HISS predicts that near-interface V_O, SiO2 on Si-strained Si0.5Ge0.5(001) (0.9 Å into the Si0.5Ge0.5 from interface 1, total charge 0, reaction: Si-Si + H2O → Si-OH + H-Si) (remark: one path at one site in one model; the bonds that change differ from those named; the reactants have a lower arrangement; not checked against measurements) has a forward activation energy of 0.28 eV and a total-energy change from initial to final state of -1.36 eV. RPBE gives an Si2=N• dangling bond near the Si3N4/polar Al0.25Ga0.75N interfaces (2.4 Å into the amorphous Si3N4 from interface 2, the N face, (000-1), of Al0.25Ga0.75N against Si3N4, total charge 0, reaction: N-H + H′2 → N-H′ + HH′) (remark: one path at one site in one model; an end point may not be fully relaxed; more than one step, with one saddle converged; not checked against measurements) a forward activation energy of 1.15 eV. RPBE gives regular Si–O bond near the interface between amorphous SiO2 and amorphous Hf0.5Zr0.5O2 on top of it (1.5 Å into the amorphous SiO2 from interface 1, total charge 0, reaction: Si-O + H2 → Si-H + H-O) (remark: one path at one site in one model; not checked against measurements) a forward activation energy of 0.51 eV, a backward barrier of 0.54 eV and a total-energy change from initial to final state of -0.04 eV. HSE06 hybrid DFT predicts that an O vacancy near the HfO2/SiO2/Si0.5Ge0.5(001) interface (Si0.5Ge0.5 strained to Si) (0.3 Å into the Si0.5Ge0.5 from interface 1, the upper (001) face of Si0.5Ge0.5 against SiO2, total charge +1, reaction: Si-H-Si → Si-Si + H on a nearby anion) (remark: one path at one site in one model; not checked against measurements) has a forward activation energy of 2.17 eV. HISS predicts that a regular Hf-O bond near the interface of HfSiO4 on Si(001) (1.4 Å into the amorphous HfSiO4 from interface 1, the upper (001) face of Si against HfSiO4, total charge 0, reaction: Hf-O + H2O → Hf-OH + H-O) (remark: one path at one site in one model; the bonds that change differ from those named; not checked against measurements) has a forward activation energy of 1.65 eV, a backward barrier of 0.39 eV and a total-energy change from initial to final state of 1.26 eV. r2SCAN meta-GGA gives a Ge dangling bond (backed by three Ge) near the interface of HfO2 on Ge(001) (0.6 Å into the Ge from interface 1, the upper (001) face of Ge against HfO2, total charge 0, reaction: Ge• + HCl → Ge-Cl + H) (remark: one path at one site in one model; the released atom ends up bonded, not free; an end point may not be fully relaxed; more than one step, with one saddle converged; the path dips below its start; not checked against measurements) a forward activation energy of 0.52 eV. LC-ωPBE gives the dangling orbital on indium coordinated by two P and one O in the vicinity of the interface that Al2O3 forms with the In-terminated (001) surface of InP (0.4 Å into the InP from interface 2, the lower cation-terminated (001) face of InP against Al2O3, total charge 0, reaction: In• + HCl → In-Cl + H) (remark: one path at one site in one model; the dangling bond's spin starts on another atom; the released atom ends up bonded, not free; may include a change elsewhere in the stack; not checked against measurements) a forward activation energy of 0.19 eV, a backward barrier of 1.87 eV and a total-energy change from initial to final state of -1.68 eV. RPBE gives a C dangling bond (backed by three Si) near the interface of SiO2 on the polar faces of 4H-SiC (model 2) (0.8 Å into the 4H-SiC from interface 2, the C face, (000-1), of 4H-SiC against SiO2, total charge 0, reaction: C• + H2 → C-H + H) (remark: one path at one site in one model; the start is hardly a minimum; no saddle lies above both ends; the same calculation in HSE06 missed its lab check) a forward activation energy of 0.00 eV. HISS predicts that regular Si–O bond near the interface between amorphous SiO2 and amorphous Al2O3 on top of it (0.4 Å into the amorphous Al2O3 from interface 1, total charge 0, reaction: Si-O + H2 → Si-H + H-O) (remark: one path at one site in one model; more than one step, with one saddle converged; not checked against measurements) has a forward activation energy of 3.15 eV and a backward barrier of 2.37 eV. HISS gives an O vacancy near the interface of a-SiO2 on ML MoS2 (2.5 Å into the amorphous SiO2 from interface 1, total charge 0, reaction: Si-Si + HCl → Si-Cl + H-Si) (remark: one path at one site in one model; not checked against measurements) a forward activation energy of 1.04 eV, a backward barrier of 3.23 eV and a total-energy change from initial to final state of -2.19 eV. RPBE predicts that silicon dangling bond with two Si neighbors and one O neighbor, near the interface between Si(001) and SiO2 (1.2 Å into the Si from interface 1, total charge 0, reaction: Si-F + H2O → Si-OH + HF) (remark: one path at one site in one model; not checked against measurements) has a forward activation energy of 1.83 eV, a backward barrier of 1.08 eV and a total-energy change from initial to final state of 0.75 eV. HSE06 hybrid DFT gives an O vacancy near the amorphous SiO2/β-Ga2O3(-201) interface (1.7 Å into the β-Ga2O3 from interface 1, total charge 0, reaction: the O vacancy + H2 → 2 H on its cations) (remark: one path at one site in one model; not checked against measurements) a forward activation energy of 0.87 eV, a backward barrier of 2.05 eV and a total-energy change from initial to final state of -1.18 eV. RPBE gives a Si dangling bond (backed by three Si, a model of the Pb1 centre) near the interface of Si4O5N2 on Si(001) (1.0 Å into the Si from interface 2, total charge 0, reaction: Si-F → bare Si + F in a nearby bond) (remark: one path at one site in one model; the bonds that change differ from those named; may include a change elsewhere in the stack; not checked against measurements) a forward activation energy of 2.20 eV. HSE06 hybrid DFT predicts that oxygen vacancy near the a-La2O3/a-SiO2 interface (0.3 Å into the amorphous SiO2 from interface 1, total charge 0, reaction: the O vacancy + H2 → 2 H on its cations) (remark: one path at one site in one model; may include a change elsewhere in the stack; not checked against measurements) has a forward activation energy of 0.06 eV, a backward barrier of 1.02 eV and a total-energy change from initial to final state of -0.96 eV. HSE06 hybrid DFT predicts that a regular O atom near the interface of Al2O3 on cation-terminated In0.5Ga0.5As(001) (1.0 Å into the amorphous Al2O3 from interface 1, the upper cation-terminated (001) face of In0.5Ga0.5As against Al2O3, total charge +1, reaction: H in a bond of the channel → H on the interface's O) (remark: one path at one site in one model; not checked against measurements) has a forward activation energy of 0.35 eV, a backward barrier of 1.49 eV and a total-energy change from initial to final state of -1.13 eV. r2SCAN meta-GGA predicts that an As dangling bond (backed by two Ga and one As) near the interface of Al2O3 on As-terminated GaAs(001) (1.2 Å into the GaAs from interface 1, the upper As-terminated (001) face of GaAs against Al2O3, total charge 0, reaction: As• + HF → As-F + H) (remark: one path at one site in one model; the released atom ends up bonded, not free; an end point may not be fully relaxed; more than one step, with one saddle converged; the path dips below its start; not checked against measurements) has a forward activation energy of 2.01 eV. r2SCAN meta-GGA gives an O vacancy near the interface of amorphous HfO2 on amorphous SiO2 (model 2) (1.0 Å into the amorphous HfO2 from interface 1, total charge 0, reaction: the O vacancy + H2 → 2 H on its cations) (remark: one path at one site in one model; the H2 is bound to the site; the start is hardly a minimum; not checked against measurements) a forward activation energy of 0.02 eV and a total-energy change from initial to final state of -1.28 eV. r2SCAN+rVV10 gives germanium dangling bond with two Ge neighbors and one O neighbor, near the interface between Ge(001) and GeO2 (0.9 Å into the Ge from interface 1, total charge 0, reaction: among the atoms of Ge-Cl + H2O, a step that breaks Ge-Cl and O-H and forms Ge-O, Ge-Cl, Ge-O and O-H) (remark: one path at one site in one model; a more direct path may be much lower; may include a change elsewhere in the stack; more than one step, with one saddle converged; not checked against measurements) a forward activation energy of 0.67 eV and a backward barrier of 0.85 eV. r2SCAN meta-GGA gives a regular gallium–oxygen bond near the interface of Al2O3 on GaN(0001) (0.1 Å into the amorphous Al2O3 from interface 1, the Ga face, (0001), of GaN against Al2O3, total charge 0, reaction: among the atoms of Ga-O + HF, a step that breaks Ga-O, Al-F, O-H and Al-F and forms Ga-F, O-H, O-Al and O-Al) (remark: one path at one site in one model; a more direct path may be much lower; not checked against measurements) a forward activation energy of 2.01 eV and a backward barrier of 0.69 eV. HSE06 hybrid DFT gives a regular Al-O bond near the interface of Al2O3 on 4H-SiC(0001) (1.3 Å into the amorphous Al2O3 from interface 1, the Si face, (0001), of 4H-SiC against Al2O3, total charge 0, reaction: Al-O + H2O → Al-OH + H-O) (remark: one path at one site in one model; an end point may not be fully relaxed; not checked against measurements) a forward activation energy of 1.26 eV, a backward barrier of 0.19 eV and a total-energy change from initial to final state of 1.07 eV. HISS gives an O DB with three Hf back bonds near the amorphous HfO2/monolayer MoS2 interface (1.8 Å into the amorphous HfO2 from interface 1, total charge 0, reaction: O-H → bare O + H on a nearby anion) (remark: one path at one site in one model; not checked against measurements) a forward activation energy of 0.71 eV, a backward barrier of 1.19 eV and a total-energy change from initial to final state of -0.48 eV. HISS gives an O vacancy near the a-Al2O3/ZnO(11-20) interface (0.5 Å into the ZnO from interface 1, total charge +2, reaction: H in the O vacancy + H on a nearby anion → the vacancy + H2) (remark: one path at one site in one model; the reactants have a lower arrangement; not checked against measurements) a forward activation energy of 1.03 eV and a total-energy change from initial to final state of 0.88 eV. RPBE predicts that a threefold-coordinated Ge atom with one dangling bond and three Ge neighbours, near the interface between Al2O3 and Ge(001) (0.7 Å into the Ge from interface 1, the upper (001) face of Ge against Al2O3, total charge 0, reaction: Ge-H → H in one of that atom's back bonds) (remark: one path at one site in one model; a route with other bond changes is lower; not checked against measurements) has a forward activation energy of 0.82 eV and a backward barrier of 0.50 eV. RPBE gives a Si dangling bond backed by two O and one Ge near the interface of SiO2 on the (001) face of Ge (1.1 Å into the amorphous SiO2 from interface 2, total charge 0, reaction: Si• + HCl → Si-Cl + H) (remark: one path at one site in one model; not checked against measurements) a forward activation energy of 0.32 eV.